{"compound": "monoclinic palladium copper antimonide (PdCuSb₄)", "space_group": "#14", "system": "121Sb Mössbauer resonance", "method": "DFT (r2SCAN)", "site-averaged isomer shift δIS (rel. to InSb) [mm/s]": -1.61}
{"compound": "BiOSe", "space_group": "I4/mmm", "method": "DFT (r2SCAN)", "calculated minimum direct energy gap [eV]": 0.85, "calculated band gap with SOC [eV]": 0.51}
{"compound": "orthorhombic ZnFeSiO₄", "space_group": "#63", "method": "r²SCAN+U", "E_above_hull [meV atom⁻¹]": 33, "volumetric mass density [g/cm3]": 4.73}
{"compound": "monoclinic lithium uranium plutonium bromide (Li₂UPuBr₈)", "space_group": "#10", "method": "r²SCAN+U shifted to the HSE06 gap", "calculated absorption onset relative to the band gap [eV]": 0.04, "photon energy at which the direct absorption coefficient reaches 10 μm⁻¹ [eV]": 1.69, "direct optical absorption coefficient α at λ = 589 nm [per μm]": 0.0088, "ideal PCE at 0.5 μm absorber thickness (direct transitions only) [%]": 6.2}
{"compound": "orthorhombic magnesium zinc silicide (MgZnSi)", "space_group": "#62", "method": "DFT (r2SCAN)", "shear modulus [GPa]": 31.4, "Young's modulus [GPa]": 82.9, "Poisson coefficient": 0.32, "volumetric mass density [g/cm3]": 3.86, "inverse volume compressibility [GPa]": 77.1, "universal anisotropy index A^U": 1.4}
{"compound": "monoclinic palladium plutonium sulfide (PdPuS₂)", "space_group": "#14", "method": "DFT (r2SCAN)", "nearest-neighbour bond length d(Pd–S) [angstrom]": 2.36, "nearest-neighbour bond length d(Pu–S) [angstrom]": 2.75}
{"compound": "orthorhombic strontium calcium rhodium phosphide (SrCa₂Rh₆P₆)", "space_group": "#71", "method": "DFT (r2SCAN)", "ε2^inter(0.5 eV)": 71, "ε2^inter(0.75 eV)": 40, "ε2^inter(1 eV)": 26, "ε2^inter(1.25 eV)": 20, "ε2^inter(1.5 eV)": 16, "ε2^inter(2 eV)": 13}
{"compound": "triclinic C₂₀H₂₆N₄O₆S₂", "space_group": "#2", "method": "r²SCAN+rVV10 shifted to the HSE06 gap", "long-wavelength refractive index": 1.83, "ion-clamped dielectric constant": 3.36, "real part of the complex refractive index at 589 nm": 1.96, "zero-frequency electronic birefringence Δn(0)": 0.554, "birefringence at 589 nm": 0.796, "photon energy at which the direct absorption coefficient reaches 1 μm⁻¹ [eV]": 3.02}